Q: What does DFT (r2SCAN) give for substitutional calcium on the hafnium site next to substitutional tantalum on the hafnium site (Ca_{Hf}–Ta_{Hf}) in monoclinic HfO2 (in its lowest form at each charge) (remark: the pair may not be bound; the supercell may bias an open shell's anisotropy; not checked against measurements)?
A: The lowest eigenvalue of the elastic dipole tensor in charge state -3, with the Fermi level at the VBM (positive for lattice expansion) is 8.3 eV, the intermediate principal value of the force dipole tensor (elastic dipole, positive for dilation of the crystal) in the -3 charge state, EF at the valence band top is 10.5 eV and the highest principal component of the elastic dipole tensor, P_max (charge state -3, Fermi level at the valence band maximum, positive for expansion of the host) is 22.9 eV.

Task: estimate the DD-r²SCAN result for substitutional gallium on the silicon site next to an interstitial hydrogen atom (Ga_{Si}–H_{i}) in α-quartz SiO2 (in its lowest form at each charge) (remark: not checked against measurements).
Answer: algebraically smallest eigenvalue of Pij, the elastic dipole tensor, in the 0 charge state (positive if the crystal expands) 0.8 eV, second-largest principal component of the elastic dipole tensor for charge state 0 (positive if the defect expands the lattice) 1.4 eV and elastic dipole tensor, max. principal value (q = 0, > 0 for expansion) 5.0 eV

Q: What does hybrid DFT (HSE06) give for substitutional chlorine on the carbon site next to an interstitial nitrogen atom (Cl_{C}–N_{i}) in 4H-SiC (in its lowest form at each charge) (remark: not checked against measurements)?
A: The algebraically smallest eigenvalue of Pij, the elastic dipole tensor, in the 0 charge state (positive if the crystal expands) is 10.1 eV, the second-largest principal component of the elastic dipole tensor for charge state 0 (positive if the defect expands the lattice) is 10.1 eV and the elastic dipole tensor, max. principal value (q = 0, > 0 for expansion) is 50.0 eV.

Task: estimate the DD-r²SCAN result for substitutional magnesium on the zirconium site next to substitutional titanium on the zirconium site (Mg_{Zr}–Ti_{Zr}) in monoclinic ZrO2 in P21/c, no. 14 (in its lowest form at each charge) (remark: the pair may not be bound; the supercell may bias an open shell's anisotropy; not checked against measurements).
Answer: lowest eigenvalue of the elastic dipole tensor in charge state -3, with the Fermi level at the VBM (positive for lattice expansion) -7.1 eV, intermediate principal value of the force dipole tensor (elastic dipole, positive for dilation of the crystal) in the -3 charge state, EF at the valence band top -3.3 eV and highest principal component of the elastic dipole tensor, P_max (charge state -3, Fermi level at the valence band maximum, positive for expansion of the host) 8.8 eV

Task: estimate the hybrid DFT (HSE06) result for a substitutional magnesium dopant next to a substitutional tin dopant (Mg_{C}–Sn_{C}) in diamond (C) (in its lowest form at each charge).
Answer: algebraically smallest eigenvalue of Pij, the elastic dipole tensor, in the 0 charge state (positive if the crystal expands) 32.8 eV, second-largest principal component of the elastic dipole tensor for charge state 0 (positive if the defect expands the lattice) 81.7 eV and elastic dipole tensor, max. principal value (q = 0, > 0 for expansion) 81.7 eV

Task: estimate the DFT (PBEsol) result for an indium-vacancy complex (In_{Nb}–V_{Nb}) in body-centered cubic Nb (in the lowest form on its migration path) (remark: a rival form or path lies close; this method missed its lab check).
Answer: minimum principal component of the elastic dipole tensor (positive = expansive) -7.9 eV, second-largest principal component of the elastic dipole tensor (positive if the defect expands the lattice) -4.6 eV and elastic dipole tensor, max. principal value (> 0 for expansion) -4.6 eV

Q: What does hybrid DFT (HSE06) give for substitutional hafnium on the indium site next to an indium vacancy (Hf_{In}–V_{In}) in bixbyite In2O3 (in its lowest form at each charge) (remark: not checked against measurements)?
A: The lowest eigenvalue of the elastic dipole tensor in charge state -2, with the Fermi level at the VBM (positive for lattice expansion) is 3.0 eV, the intermediate principal value of the force dipole tensor (elastic dipole, positive for dilation of the crystal) in the -2 charge state, EF at the valence band top is 4.7 eV and the highest principal component of the elastic dipole tensor, P_max (charge state -2, Fermi level at the valence band maximum, positive for expansion of the host) is 8.9 eV.

Task: estimate the DD-r²SCAN result for C on N's site next to Zn on Al's site in wurtzite AlN in P63mc (in its lowest form at each charge) (remark: not checked against measurements).
Answer: lowest eigenvalue of the elastic dipole tensor in charge state -1, with the Fermi level at the VBM (positive for lattice expansion) 0.5 eV, intermediate principal value of the force dipole tensor (elastic dipole, positive for dilation of the crystal) in the -1 charge state, EF at the valence band top 16.4 eV and highest principal component of the elastic dipole tensor, P_max (charge state -1, Fermi level at the valence band maximum, positive for expansion of the host) 16.4 eV

Task: estimate the hybrid DFT (HSE06) result for substitutional nitrogen on the phosphorus site next to a gallium vacancy (N_{P}–V_{Ga}) in cubic GaP (in its lowest form at each charge) (remark: not checked against measurements).
Answer: lowest eigenvalue of the elastic dipole tensor in charge state -3, with the Fermi level at the VBM (positive for lattice expansion) -15.8 eV, intermediate principal value of the force dipole tensor (elastic dipole, positive for dilation of the crystal) in the -3 charge state, EF at the valence band top -15.8 eV and highest principal component of the elastic dipole tensor, P_max (charge state -3, Fermi level at the valence band maximum, positive for expansion of the host) -8.6 eV

Q: What does hybrid DFT (HSE06) give for substitutional chlorine on the oxygen site next to substitutional magnesium on the gallium site (Cl_{O}–Mg_{Ga}) in β-Ga2O3 in C2/m, no. 12 (in its lowest form at each charge) (remark: not checked against measurements)?
A: The algebraically smallest eigenvalue of Pij, the elastic dipole tensor, in the 0 charge state (positive if the crystal expands) is 11.6 eV, the second-largest principal component of the elastic dipole tensor for charge state 0 (positive if the defect expands the lattice) is 13.0 eV and the elastic dipole tensor, max. principal value (q = 0, > 0 for expansion) is 16.8 eV.

Task: estimate the hybrid DFT (HSE06) result for Be on Ga's site in CuAu-I ordered InGaAs2 in P-4m2 (an ordered alloy, in its lowest form at each charge) (remark: not checked against measurements).
Answer: lowest eigenvalue of the elastic dipole tensor in charge state -1, with the Fermi level at the VBM (positive for lattice expansion) -6.7 eV, intermediate principal value of the force dipole tensor (elastic dipole, positive for dilation of the crystal) in the -1 charge state, EF at the valence band top -6.7 eV and highest principal component of the elastic dipole tensor, P_max (charge state -1, Fermi level at the valence band maximum, positive for expansion of the host) -4.0 eV

Task: estimate the DD-r²SCAN result for substitutional germanium on the aluminum site next to substitutional magnesium on the aluminum site (Ge_{Al}–Mg_{Al}) in alpha-Al2O3 (in its lowest form at each charge) (remark: the pair may not be bound; not checked against measurements).
Answer: lowest eigenvalue of the elastic dipole tensor in charge state -2, with the Fermi level at the VBM (positive for lattice expansion) 10.8 eV, intermediate principal value of the force dipole tensor (elastic dipole, positive for dilation of the crystal) in the -2 charge state, EF at the valence band top 37.5 eV and highest principal component of the elastic dipole tensor, P_max (charge state -2, Fermi level at the valence band maximum, positive for expansion of the host) 42.1 eV

Q: What does DD-r²SCAN give for substitutional chlorine on the selenium site next to a zinc vacancy (Cl_{Se}–V_{Zn}) in zinc-blende ZnSe in F-43m, no. 216 (in its lowest form at each charge) (remark: not checked against measurements)?
A: The lowest eigenvalue of the elastic dipole tensor in charge state -1, with the Fermi level at the VBM (positive for lattice expansion) is -4.9 eV, the intermediate principal value of the force dipole tensor (elastic dipole, positive for dilation of the crystal) in the -1 charge state, EF at the valence band top is -4.9 eV and the highest principal component of the elastic dipole tensor, P_max (charge state -1, Fermi level at the valence band maximum, positive for expansion of the host) is -4.0 eV.

Q: What does HSEsol give for substitutional silver on the zinc site next to a zinc vacancy (Ag_{Zn}–V_{Zn}) in zincite (ZnO) (in its lowest form at each charge) (remark: not checked against measurements)?
A: The algebraically smallest eigenvalue of Pij, the elastic dipole tensor, in the 0 charge state (positive if the crystal expands) is -3.3 eV, the second-largest principal component of the elastic dipole tensor for charge state 0 (positive if the defect expands the lattice) is 5.0 eV and the elastic dipole tensor, max. principal value (q = 0, > 0 for expansion) is 6.5 eV.

Q: What does hybrid DFT (HSE06) give for substitutional magnesium on the hafnium site next to substitutional yttrium on the zirconium site (Mg_{Hf}–Y_{Zr}) in HfZrO4 in Pc, no. 7 (an ordered alloy, in its lowest form at each charge) (remark: not checked against measurements)?
A: The lowest eigenvalue of the elastic dipole tensor in charge state -1, with the Fermi level at the VBM (positive for lattice expansion) is 2.4 eV, the intermediate principal value of the force dipole tensor (elastic dipole, positive for dilation of the crystal) in the -1 charge state, EF at the valence band top is 10.2 eV and the highest principal component of the elastic dipole tensor, P_max (charge state -1, Fermi level at the valence band maximum, positive for expansion of the host) is 19.0 eV.

Q: What does DFT (r2SCAN) give for B on Ga's site next to In on Ga's site in wurtzite GaN in P63mc (in its lowest form at each charge) (remark: not checked against measurements)?
A: The lowest eigenvalue of the elastic dipole tensor in charge state +1, with the Fermi level at the VBM (positive for lattice expansion) is -2.5 eV, the intermediate principal value of the force dipole tensor (elastic dipole, positive for dilation of the crystal) in the +1 charge state, EF at the valence band top is -0.1 eV and the highest principal component of the elastic dipole tensor, P_max (charge state +1, Fermi level at the valence band maximum, positive for expansion of the host) is 6.3 eV.

Task: estimate the DD-r²SCAN result for substitutional fluorine on the oxygen site next to a silicon vacancy (F_{O}–V_{Si}) in zircon-type ZrSiO4 (in its lowest form at each charge) (remark: not checked against measurements).
Answer: lowest eigenvalue of the elastic dipole tensor in charge state -3, with the Fermi level at the VBM (positive for lattice expansion) 10.8 eV, intermediate principal value of the force dipole tensor (elastic dipole, positive for dilation of the crystal) in the -3 charge state, EF at the valence band top 13.2 eV and highest principal component of the elastic dipole tensor, P_max (charge state -3, Fermi level at the valence band maximum, positive for expansion of the host) 21.3 eV

Task: estimate the DFT (PBEsol) result for an interstitial ruthenium atom (Ru_{i}) in rhombohedral LaAlO3 (in the lowest form on its migration path) (remark: rough, as the host's stress is far from linear; a rival form or path lies close; the supercell may bias an open shell's anisotropy; depends on the cell's size; not checked against measurements).
Answer: lowest eigenvalue of the elastic dipole tensor in charge state +1, with the Fermi level at the VBM (positive for lattice expansion) 17.8 eV, intermediate principal value of the force dipole tensor (elastic dipole, positive for dilation of the crystal) in the +1 charge state, EF at the valence band top 23.4 eV and highest principal component of the elastic dipole tensor, P_max (charge state +1, Fermi level at the valence band maximum, positive for expansion of the host) 32.5 eV

Task: estimate the DD-r²SCAN result for substitutional silver on the zinc site (Ag_{Zn}) in cubic ZnS (in its lowest form at each charge) (remark: not checked against measurements).
Answer: algebraically smallest eigenvalue of Pij, the elastic dipole tensor, in the 0 charge state (positive if the crystal expands) 0.6 eV, second-largest principal component of the elastic dipole tensor for charge state 0 (positive if the defect expands the lattice) 4.5 eV and elastic dipole tensor, max. principal value (q = 0, > 0 for expansion) 4.5 eV

Q: What does DD-r²SCAN give for substitutional calcium on the yttrium site next to substitutional calcium on the yttrium site (Ca_{Y}–Ca_{Y}) in C-type Y2O3 (in its lowest form at each charge) (remark: not checked against measurements)?
A: The algebraically smallest eigenvalue of Pij, the elastic dipole tensor, in the 0 charge state (positive if the crystal expands) is 0.2 eV, the second-largest principal component of the elastic dipole tensor for charge state 0 (positive if the defect expands the lattice) is 9.1 eV and the elastic dipole tensor, max. principal value (q = 0, > 0 for expansion) is 11.4 eV.

Q: What does hybrid DFT (HSE06) give for Hf on La's site next to interstitial H in hexagonal La2O3 in P-3m1 (in its lowest form at each charge) (remark: not checked against measurements)?
A: The algebraically smallest eigenvalue of Pij, the elastic dipole tensor, in the 0 charge state (positive if the crystal expands) is -3.4 eV, the second-largest principal component of the elastic dipole tensor for charge state 0 (positive if the defect expands the lattice) is -0.6 eV and the elastic dipole tensor, max. principal value (q = 0, > 0 for expansion) is 4.0 eV.

Task: estimate the DD-r²SCAN result for substitutional carbon on the nitrogen site next to a silicon-on-nitrogen antisite (C_{N}–Si_{N}) in beta-Si3N4 (in its lowest form at each charge) (remark: not checked against measurements).
Answer: algebraically smallest eigenvalue of Pij, the elastic dipole tensor, in the 0 charge state (positive if the crystal expands) 8.6 eV, second-largest principal component of the elastic dipole tensor for charge state 0 (positive if the defect expands the lattice) 40.5 eV and elastic dipole tensor, max. principal value (q = 0, > 0 for expansion) 40.5 eV

Q: What does DFT (r2SCAN) give for Ga on P's site in zinc-blende InP in F-43m (in its lowest form at each charge) (remark: the spin is unsure)?
A: The algebraically smallest eigenvalue of Pij, the elastic dipole tensor, in the 0 charge state (positive if the crystal expands) is 2.4 eV, the second-largest principal component of the elastic dipole tensor for charge state 0 (positive if the defect expands the lattice) is 2.4 eV and the elastic dipole tensor, max. principal value (q = 0, > 0 for expansion) is 6.4 eV.

Q: What does DD-r²SCAN give for Mg on Sc's site next to a vacancy of Sc in cubic Sc2O3 in Ia-3 (in its lowest form at each charge) (remark: the supercell may bias an open shell's anisotropy; not checked against measurements)?
A: The lowest eigenvalue of the elastic dipole tensor in charge state -1, with the Fermi level at the VBM (positive for lattice expansion) is -6.2 eV, the intermediate principal value of the force dipole tensor (elastic dipole, positive for dilation of the crystal) in the -1 charge state, EF at the valence band top is 5.4 eV and the highest principal component of the elastic dipole tensor, P_max (charge state -1, Fermi level at the valence band maximum, positive for expansion of the host) is 7.2 eV.

Task: estimate the RPBE result for Nb on Ta's site next to a vacancy of Ta in Ta in Im-3m (in the lowest form on its migration path) (remark: a rival form or path lies close; the same calculation in PBEsol missed its lab check).
Answer: minimum principal component of the elastic dipole tensor (positive = expansive) -10.1 eV, second-largest principal component of the elastic dipole tensor (positive if the defect expands the lattice) -9.4 eV and elastic dipole tensor, max. principal value (> 0 for expansion) -9.4 eV

Q: What does DD-r²SCAN give for an interstitial calcium atom (Ca_{i}) in cuprite Cu2O (in the lowest form on its migration path) (remark: a rival form or path lies close; not checked against measurements)?
A: The lowest eigenvalue of the elastic dipole tensor in charge state +2, with the Fermi level at the VBM (positive for lattice expansion) is 7.4 eV, the intermediate principal value of the force dipole tensor (elastic dipole, positive for dilation of the crystal) in the +2 charge state, EF at the valence band top is 8.4 eV and the highest principal component of the elastic dipole tensor, P_max (charge state +2, Fermi level at the valence band maximum, positive for expansion of the host) is 9.4 eV.